## low-cristobalite SiO2(101) (single-silanol coverage: 4.9 nm⁻²), band of the bend of OH bonded to Si (the higher in wavenumber of 2 such; one mode per cell) at the reacting site after the step O-Ru(C5H5)* + H2O + H2O → O-Ru(OH)* + CpH + H2O (earlier: RuCp2 binds at O-H and loses Cp as CpH), 1.6 nm² per periodic cell
rev-vdW-DF2 results
remark: not checked against measurements; the product may have lower forms
infrared intensity (per cell, field normal to the surface): 16 km/mol